ordered Si0.5Ge0.375Sn0.125 (Pm, #6), neutral Si vacancy (V_Si) (site 3 of 4), (100) biaxial strain ε = +0.75% (indexed on the ordered crystal's axes), 32 atoms per cell / PBE (remark: doubtful) / net spin moment of the cell 0.370 μB / largest spin moment on one atom 0.065 μB
In4Al2As3Sb3 (P1), neutral As vacancy (site 2 of 3), 24-atom cell / HSE06 (remark: doubtful) / net spin moment of the cell 0.500 μB / largest spin moment on one atom 0.039 μB
YLaO3 (P3m1, #156), Ca-on-Y substitution (Ca_Y), Ca doping level: 25% / optB88-vdW (remark: doubtful) / net spin moment of the cell 0.000 μB / largest spin moment on one atom 0.000 μB
Sn3ZrS8 (R-3m, #166), P-on-S substitution (P_S) (next to 3 Sn), on 1 of 16 sublattice sites / SCAN / net spin moment of the cell 1 μB / largest spin moment on one atom 0.256 μB
ordered In0.5Ga0.5Se (P-3m1, #164), Pb-on-In substitution (Pb_In), biaxial ε_∥ = -1.2% on (0001), 12.5% Pb / r2SCAN+D3(BJ) (remark: doubtful: the moment doesn't fit the electron count, so bands are partly filled on this k-mesh) / net spin moment of the cell 0.729 μB / largest spin moment on one atom 0.122 μB
SrNaAs (P-62m, #189), neutral As vacancy (V_As) (next to 6 Na and 3 Sr), 27-atom host supercell / PBEsol (remark: doubtful) / net spin moment of the cell 0.483 μB / largest spin moment on one atom 0.013 μB
MnSe (C2/m, #12), Sb-on-Se substitution (Sb_Se), biaxial ε_∥ = +2% on (11-20), doping level 1/18 / r²SCAN (remark: doubtful) / net spin moment of the cell 0.030 μB / largest spin moment on one atom 4.305 μB
ordered Cd0.25Zn0.75O (R3m, #160), N-on-O substitution (N_O) (site 4 of 4), N doping level: 6.25% / PBE+D3 (remark: doubtful) / net spin moment of the cell 0.328 μB / largest spin moment on one atom 0.092 μB
As2Se3, neutral Se-on-As antisite defect (Se_As) in a sheet, 30-atom host supercell / RPBE / net spin moment of the cell 1 μB / largest spin moment on one atom 0.217 μB
Ca2TeSe (P4/mmm), As substituting for Se (site 1 of 3), 1 in 8 / PBEsol (remark: doubtful) / net spin moment of the cell 0.299 μB / largest spin moment on one atom 0.079 μB
ZnSiN2 (R3m, #160), B-on-Si substitution (B_Si), B doping level: 25% / PBE (remark: doubtful) / net spin moment of the cell 0.166 μB / largest spin moment on one atom 0.021 μB
ZrCuTlN2 (P-4m2, #115), neutral Cu vacancy (V_Cu), 40-atom host supercell / PBEsol (remark: doubtful) / net spin moment of the cell 0.408 μB / largest spin moment on one atom 0.019 μB